Simulation summary

Q: What does DFT (r2SCAN) give for Al at the Σ11 (113)[1-10] symmetric tilt grain boundary in fcc Ir (substituting for Ir, 8.16 solute atoms per nm²)?
A: The minimum Al–Ir separation is 2.51 Å, the minimum Al-Al distance is 2.72 Å, the Bader-analysis charge state of the aluminum solute (negative = electrons gained) is 2.22 e and the grain boundary expansion relative to the clean boundary, measured along the boundary normal is -0.09 Å.